Computed values

With PBE0, we obtain for potassium tetrachloroplumbate(II) [C2/m, No. 12] (in the Rb2PbCl4 lattice) a computed band-gap energy of 4.92 eV.